Computed values

crystal & space group & system & method & result \\
\hline
CoNi2Ge2 & C2/m, monoclinic & - & DFT-r2SCAN & volume 13 Å³/atom \\
Cu2In2O5 & P21212, orthorhombic & start: r²SCAN & G₀W₀@r²SCAN & band gap by G0W0 from r2SCAN 1.97 eV; least direct gap within one spin by G0W0 from r2SCAN 2.32 eV; splitting of the conduction edge between the spins by G0W0 from r2SCAN 0.00 eV; splitting of the valence edge between the spins by G0W0 from r2SCAN 0.00 eV \\
BaCo2RuO5 & Cm, monoclinic & - & r²SCAN+U & formation energy -1.7 eV/atom \\
MgMn2Zn & F-43m, cubic & - & DFT-r2SCAN & magnetic moment 0.0 μB/atom \\
Ba4ZrIr2O12 & R-3m & - & DFT-r2SCAN & gain of a spin spiral over the lowest collinear order 1.6 meV per magnetic atom; twist of the spin spiral 232 ° per nm; period of the spin spiral 16 Å; angle from collinear of the spiral's nearest spins that turn 67 ° \\
manganese(II) selenide & P4/nmm, tetragonal & - & derived from the RPA on the spins' coupling (on r²SCAN+U's orbitals) & lead of the best antiparallel order over parallel spins by the RPA 298 meV per magnetic atom \\
corundum-type cobaltic oxide(01-12) surface & - & nonmagnetic calculation & DFT-r2SCAN & ionization potential 5.6 eV \\
SrCuAsF7 & P-1, triclinic & - & DFT-r2SCAN & computed least direct gap 1.71 eV \\
thulium monotelluride & P-6m2, hexagonal & - & DFT-r2SCAN & formation energy -1.4 eV/atom \\
Ca2Ni7 & R-3m, rhombohedral & - & the RPA on the volume (on r²SCAN's orbitals) & volume by the RPA 14.38 Å³ per atom \\
MoSe4 & P1 & - & r²SCAN+rVV10 & volume 26 Å³/atom \\
Cu3AgPO2 & P-1, triclinic & - & r²SCAN+rVV10 & density 6.75 g/cm³; energy above competing phases 61 meV/atom; cohesive energy 4.36 eV/atom; states at Fermi level 0.17 per eV per atom \\